Al6 Cu1 Fe2 Pd3 in P-3m1, (0001) slab by r²SCAN -> vacuum work function 4.57 eV
Be2 C2 W1 in P63/mmc by r²SCAN -> cell volume per atom 8.1 Å3/atom
Cs1 H1 in Pm-3m by r2SCAN+rVV10 -> net spin moment 0.00 μB per atom
Ga2 N4 Ni1 Zr1 in Cm by r²SCAN (remark: the magnetic order is undecided) -> net spin moment 0.25 μB per atom
KFe2S3 in Cmcm by r2SCAN+rVV10 -> crystal density 3.10 g/cm³, E_compound − E_competing phases -32 meV atom⁻¹, crystal binding energy relative to isolated atoms 4.23 eV atom⁻¹ [measured: density = 3.029 g/cm³ (rasvumite, calculated from cell, X-ray)]
C1 N1 V2 in P63/mmc by r²SCAN -> bulk modulus B0 327 GPa
Ir1 La1 O5 Y1 in Cm by r²SCAN -> crystal density 7.63 g/cm³, E_compound − E_competing phases 128 meV atom⁻¹, crystal binding energy relative to isolated atoms 6.29 eV atom⁻¹
Cd4 Cu1 O5 in I4/m by r2SCANh -> formation energy -1.08 eV atom⁻¹
Zr2W3B3 in P4/mbm by r²SCAN -> net spin moment 0.00 μB per atom
Mn3 Si1 Y2 in R-3m by r²SCAN -> max. atomic moment 3.76 Bohr magnetons, magnetization 0.00 T, abs((N_↑ − N_↓)/(N_↑ + N_↓)) at EF 0.00 %, ferromagnetic stabilization energy relative to the lowest competing magnetic order -99 meV per magnetic atom
O3 Ti2 in C2/c by r2SCAN+U -> net spin moment 0.00 μB per atom
O2 Pb1 in P-3m1, (0001) slab by r2SCAN+rVV10 -> specific surface energy 0.19 J m-2
KYS2 in I41/amd by r²SCAN -> net spin moment 0.00 μB per atom
N1 O2 in P21/m by rev-vdW-DF2 -> formation energy -0.21 eV atom⁻¹
Sr2CdPb in Fm-3m by r²SCAN -> rigidity modulus 23 GPa, Young's modulus (Y) 55 GPa
Na6P4O10·4H2O in P-1 by r2SCAN+rVV10 -> net spin moment 0.00 μB per atom